Simulation summary

Q: What does r2SCAN give for trigonal Cl6 Sr2 V1 in P321, no. 150?
A: The elastic shear modulus is 10 GPa and the E-modulus is 27 GPa.

Q: What does r2SCAN give for monoclinic La1 N2 in C2/c, no. 15?
A: The elastic shear modulus is 44 GPa and the E-modulus is 117 GPa.

Q: What does r2SCAN give for cubic O6 Sc3 Y1 in Ia$\bar{3}$, no. 206?
A: The elastic shear modulus is 80 GPa and the E-modulus is 207 GPa.

Q: What does r2SCAN give for monoclinic Sc5 Se5 Te1 in C2/m, no. 12?
A: The elastic shear modulus is 44 GPa and the E-modulus is 109 GPa.

Task: estimate the r2SCAN+rVV10 result for orthorhombic Ca3 Ni3 Zn1 in Cmcm, no. 63.
Answer: elastic shear modulus 29 GPa and E-modulus 76 GPa

Q: What does r2SCAN give for orthorhombic La2 Pb1 Zn5 in Cmcm, no. 63?
A: The elastic shear modulus is 42 GPa and the E-modulus is 104 GPa.

Task: estimate the r2SCAN result for rhombohedral Fe3 Si2 in R$\bar{3}$m, no. 166.
Answer: elastic shear modulus 95 GPa and E-modulus 237 GPa

Q: What does r2SCAN give for orthorhombic Na1 Se5 Y4 in Immm, no. 71?
A: The elastic shear modulus is 40 GPa and the E-modulus is 100 GPa.

Q: What does r2SCAN+rVV10 give for monoclinic Ca3 Ge3 Pd1 in C2/m, no. 12?
A: The elastic shear modulus is 41 GPa and the E-modulus is 102 GPa.

Q: What does r2SCAN give for hexagonal Al2 Cu3 Sc1 in P6$_{3}$/mmc, no. 194?
A: The elastic shear modulus is 68 GPa and the E-modulus is 170 GPa.

Task: estimate the r2SCAN+U result for monoclinic Ca1 La1 Mg1 O6 W1 in Pc, no. 7.
Answer: elastic shear modulus 54 GPa and E-modulus 144 GPa

Task: estimate the r2SCAN result for trigonal Ga2 Ni2 Si1 in P$\bar{3}$m1, no. 164.
Answer: elastic shear modulus 82 GPa and E-modulus 210 GPa

Task: estimate the r2SCAN result for Sm3WO6(BO3) in P63.
Answer: elastic shear modulus 64 GPa and E-modulus 165 GPa

Q: What does r2SCAN give for orthorhombic Cu1 In5 Rh6 in Cmmm, no. 65?
A: The elastic shear modulus is 75 GPa and the E-modulus is 197 GPa.

Q: What does r2SCAN+U give for cubic Fe1 Mg3 O4 in Pm$\bar{3}$m, no. 221?
A: The elastic shear modulus is 85 GPa and the E-modulus is 218 GPa.

Q: What does r2SCAN give for orthorhombic Al1 O5 Si1 Y1 in Pbam, no. 55?
A: The elastic shear modulus is 124 GPa and the E-modulus is 311 GPa.